Formula; Symmetry; Case; Theory; Remark; Density of states within about 0.2 eV of the Fermi energy [states/eV per atom]
BaPt2CuGa4; #166; (10-10) slab, t_film = 4.9 Å; HSE06 hybrid DFT; doubtful; 0.320